formula  space group  functional  remark  result
potassium cuprate(III)  Cmcm  HSE  -  formation energy -0.97 eV/atom
LaCoC2  Amm2  GGA-PBE  -  density 6.71 g/cm³; energy above competing phases 21 meV/atom; cohesive energy 6.51 eV/atom; states at Fermi level 0.38 per eV per atom
antifluorite dipotassium hexabromorhenate  -  GGA-PBE  -  largest atomic moment 1.89 μB; magnetisation 0.00 T; lead of parallel spins over the best other order -21 meV per magnetic atom
TbB₂C  Pbam  GGA-PBE  4f moments left out  magnetic moment 0.00 μB/atom
MgNi₂O₄  Imma  r2SCAN+U  -  volume 9.9 Å³/atom
KCuTe  P6₃/mmc  HSE  -  calculated band gap 1.67 eV
Na₂CrMn₃P₃  C2/c  r²SCAN  -  largest atomic moment 3.74 μB; magnetisation 0.00 T; lead of parallel spins over the best other order -318 meV per magnetic atom
Rb₂VI₂Br₄  Fmmm  r2SCAN+rVV10  -  magnetic moment 0.00 μB/atom